DFT results

Ca₆ZnAl [I4/mmm], (100)-oriented surface, 10.5 Å thick layer by r²SCAN → DOS within ~0.2 eV of E_F 0.715 states/eV per atom
HfFeGe [I4/mmm] by r²SCAN → DOS within ~0.2 eV of E_F 0.450 states/eV per atom, electron spin polarization in an energy window around E_F -4.34 %, highest spin magnetic moment among all atomic sites 2.746 Bohr magnetons